First-principles data

KSr2BiO5 (Immm) was studied in r2SCAN with the gap of HSE06, with independent particles, where its film's extinction coefficient k at 248 nm equals 0.40 and its film's refractive index n at 248 nm equals 1.85.
Within r2SCAN+U with the gap of HSE06, with independent particles, Cs2V5O13 (I4mm) is found to have a film's extinction coefficient k at 248 nm of 0.50 and a film's refractive index n at 248 nm of 2.49.
Ca3IrO6 (R-3) was studied in r2SCAN with the gap of HSE06, with independent particles, where its film's extinction coefficient k at 248 nm equals 0.04 and its film's refractive index n at 248 nm equals 1.60.
Within r2SCAN with the gap of HSE06, with independent particles, CaSnI4 (P2/m) is found to have a film's extinction coefficient k at 248 nm of 1.28 and a film's refractive index n at 248 nm of 2.66.
BaMnS2 (Pnma) was studied in r2SCAN with the gap of HSE06, with independent particles, where its film's extinction coefficient k at 248 nm equals 1.01 and its film's refractive index n at 248 nm equals 2.25.
Ti3Re2Pd (P4/mmm) was studied in r2SCAN, with independent particles, where its film's extinction coefficient k at 248 nm equals 3.48 and its film's refractive index n at 248 nm equals 2.06.
Within r2SCAN, with independent particles, ZrNi6Si6 (P6/mmm) is found to have a film's extinction coefficient k at 248 nm of 2.51 and a film's refractive index n at 248 nm of 2.90.
Within r2SCAN, with independent particles, Sc2ZnN (P6_3/mmc) is found to have a film's extinction coefficient k at 248 nm of 1.67 and a film's refractive index n at 248 nm of 2.36.
Within r2SCAN+U with the gap of HSE06, with independent particles, NiAsO3 (P1) is found to have a film's extinction coefficient k at 248 nm of 0.29 and a film's refractive index n at 248 nm of 2.23.
NaBi (P4/mmm) was studied in r2SCAN, with independent particles, where its film's extinction coefficient k at 248 nm equals 1.77 and its film's refractive index n at 248 nm equals 1.15.
Within r2SCAN+U with the gap of HSE06, with independent particles, Y2V3O9 (P2_1) is found to have a film's extinction coefficient k at 248 nm of 0.86 and a film's refractive index n at 248 nm of 2.81.
Within r2SCAN+U with the gap of HSE06, with independent particles, Na4Ni5O10 (P-1) is found to have a film's extinction coefficient k at 248 nm of 1.48 and a film's refractive index n at 248 nm of 2.10.
Ba3Cd2Bi2Sb2 (C2/m) was studied in r2SCAN+rVV10, with independent particles, where its film's extinction coefficient k at 248 nm equals 2.18 and its film's refractive index n at 248 nm equals 1.49.
Within r2SCAN with the gap of HSE06, with independent particles, AgHgAsO4 (Cmcm) is found to have a film's extinction coefficient k at 248 nm of 0.45 and a film's refractive index n at 248 nm of 2.18.
Y3GeN2 (P6_3/mmc) was studied in r2SCAN, with independent particles, where its film's extinction coefficient k at 248 nm equals 1.29 and its film's refractive index n at 248 nm equals 2.13.
Pr3Pd4Ge4 (Immm) was studied in r2SCAN, with independent particles, where its film's extinction coefficient k at 248 nm equals 2.04 and its film's refractive index n at 248 nm equals 2.01.
Within r2SCAN, with independent particles, VFe6Ge (P4/mmm) is found to have a film's extinction coefficient k at 248 nm of 2.52 and a film's refractive index n at 248 nm of 1.62.
Within r2SCAN+rVV10, with independent particles, Ba7Tl3O2 (Cmmm) is found to have a film's extinction coefficient k at 248 nm of 1.65 and a film's refractive index n at 248 nm of 1.08.
Y3Al2Sn2 (Immm) was studied in r2SCAN+rVV10, with independent particles, where its film's extinction coefficient k at 248 nm equals 2.55 and its film's refractive index n at 248 nm equals 1.83.
GdScGe (I4/mmm) was studied in r2SCAN, with independent particles, where its film's extinction coefficient k at 248 nm equals 2.04 and its film's refractive index n at 248 nm equals 2.15.
Ta4FeGe (P4/mcc) was studied in r2SCAN, with independent particles, where its film's extinction coefficient k at 248 nm equals 2.52 and its film's refractive index n at 248 nm equals 2.47.
Within r2SCAN, with independent particles, PdAuSb2 (P-3m1) is found to have a film's extinction coefficient k at 248 nm of 2.03 and a film's refractive index n at 248 nm of 1.64.
GdPd2O4 (I41/a) was studied in r2SCAN, with independent particles, where its film's extinction coefficient k at 248 nm equals 1.05 and its film's refractive index n at 248 nm equals 1.99.
Nd3FeO6 (Cmc2_1) was studied in r2SCAN+U with the gap of HSE06, with independent particles, where its film's extinction coefficient k at 248 nm equals 0.21 and its film's refractive index n at 248 nm equals 2.50.